Ti2PtNiGe2 (R3m, No. 160) by MACE-MPA-0 (machine-learned potential) → lowest optical phonon at the zone centre (negative if imaginary) 91.63 cm⁻¹
InGa4P5 (R3m) by MACE-MPA-0 (machine-learned potential) → lowest optical phonon at the zone centre (negative if imaginary) 48.65 cm⁻¹
LiAsSe2 (C2/m) by MACE-MPA-0 (machine-learned potential) → lowest optical phonon at the zone centre (negative if imaginary) 49.38 cm⁻¹
PdNi5 (C2/m, No. 12) by MEAM (force field) → lowest optical phonon at the zone centre (negative if imaginary) 131.4 cm⁻¹
Ga2Al2SiO8 (C2/m, No. 12) by MACE-MPA-0+D3(BJ) (machine-learned potential) → lowest optical phonon at the zone centre (negative if imaginary) 159.7 cm⁻¹
Li3Ga2AlO6 (C2/m, No. 12) by PBEsol → lowest optical phonon at the zone centre (negative if imaginary) 154.5 cm⁻¹, mean electronic relative permittivity 3.527
Pb6S5Se (P-3m1) by PET-OMat-S (machine-learned potential) → lowest optical phonon at the zone centre (negative if imaginary) 24.25 cm⁻¹
Al5InP6 (Cm) by PBEsol → lowest optical phonon at the zone centre (negative if imaginary) 80.72 cm⁻¹
Ni2Ag3 (C2/m, No. 12) by EAM (force field) → lowest optical phonon at the zone centre (negative if imaginary) 89.53 cm⁻¹
CrMnB8 (C2/m, No. 12) by PBE → lowest optical phonon at the zone centre (negative if imaginary) -180.9 cm⁻¹
MnFe2Ni3 (Pmmm, No. 47) by MEAM (force field) → lowest optical phonon at the zone centre (negative if imaginary) 50.23 cm⁻¹
Mg3Zn2O5 (C2/m) by PBEsol → lowest optical phonon at the zone centre (negative if imaginary) 126.2 cm⁻¹
TiTaNbC3 (I4mm, No. 107) by PBEsol → lowest optical phonon at the zone centre (negative if imaginary) 165.0 cm⁻¹
RuCo3Ni2 (Pmmm, No. 47) by PBEsol → lowest optical phonon at the zone centre (negative if imaginary) 95.53 cm⁻¹
Ge2BiSbTe5 (Cm, No. 8) by PET-OMat-S (machine-learned potential) → lowest optical phonon at the zone centre (negative if imaginary) -68.78 cm⁻¹
cadmium germanium nitride (P3m1, No. 156) by PBEsol → lowest optical phonon at the zone centre (negative if imaginary) 81.97 cm⁻¹
Ni3Sn2Sb2 (C2/m, No. 12) by LDA → lowest optical phonon at the zone centre (negative if imaginary) 97.67 cm⁻¹
NbCoPb (F-43m) by MACE-MPA-0 (machine-learned potential) → lowest optical phonon at the zone centre (negative if imaginary) 176.4 cm⁻¹
HfTiSi4 (F222) by PET-OMat-S (machine-learned potential) → lowest optical phonon at the zone centre (negative if imaginary) 152.6 cm⁻¹
Mg2SnSiN4 (I-4, No. 82) by PBEsol → lowest optical phonon at the zone centre (negative if imaginary) 225.7 cm⁻¹, mean electronic relative permittivity 5.223, long-wavelength refractive index (mean over directions) 2.285, birefringence (extraordinary less ordinary index) 0.093
BiSb3SeTe5 (Cm, No. 8) by MACE-MPA-0+D3(BJ) (machine-learned potential) → lowest optical phonon at the zone centre (negative if imaginary) 41.68 cm⁻¹
Cd5S3SeTe (R3m) by PET-OMat-S (machine-learned potential) → lowest optical phonon at the zone centre (negative if imaginary) 21.16 cm⁻¹
Ti3Cr2N5 (C2/m, No. 12) by PET-OMat-S (machine-learned potential) → lowest optical phonon at the zone centre (negative if imaginary) 35.50 cm⁻¹
TiWC (P3m1, No. 156) by PET-OMAD-S (machine-learned potential) → lowest optical phonon at the zone centre (negative if imaginary) 177.0 cm⁻¹
TaRu2Al (P4/mmm) by PET-MAD-S 1.6 (machine-learned potential) → lowest optical phonon at the zone centre (negative if imaginary) 141.0 cm⁻¹
ordered ZnS0.2Se0.8 (I-4m2, No. 119) by PET-MAD-S 1.6 (machine-learned potential) → lowest optical phonon at the zone centre (negative if imaginary) 55.52 cm⁻¹
HgSbS3 (P-1, No. 2) by MACE-MPA-0+D3(BJ) (machine-learned potential) → lowest optical phonon at the zone centre (negative if imaginary) 18.94 cm⁻¹
Sn2GeSeTe2 (P3m1, No. 156) by PET-OMat-S (machine-learned potential) → lowest optical phonon at the zone centre (negative if imaginary) 43.39 cm⁻¹
ordered In0.5Ga0.5Se (C2/m, No. 12) by PET-OMat-S+D3(BJ) (machine-learned potential) → lowest optical phonon at the zone centre (negative if imaginary) 38.44 cm⁻¹
K4PtPd (R-3m) by PBEsol → lowest optical phonon at the zone centre (negative if imaginary) 37.55 cm⁻¹
PtPd2Ni3Si3 (Amm2, No. 38) by MACE-MPA-0 (machine-learned potential) → lowest optical phonon at the zone centre (negative if imaginary) 75.56 cm⁻¹
Cd2HgS2Se (P3m1, No. 156) by PBE → lowest optical phonon at the zone centre (negative if imaginary) 27.61 cm⁻¹